Simulation summary

| Crystal | Space group | Case | Method | ⁷⁵As nuclear quadrupole coupling constant [MHz] | Local spin population from Voronoi analysis [electrons] |
|---|---|---|---|---|---|
| zinc-blende GaAs | F-43m | B on Ga's site next to a vacancy of Ga, charge -2, spin 1/2, about Cs symmetry, nucleus: As with 1 B at 2.16 Å and 3 Ga at 2.49 Å, 3.48 Å from the atom with the most spin | DD-PBE0 on HSE06 geometries | 30.7 | 0.035 |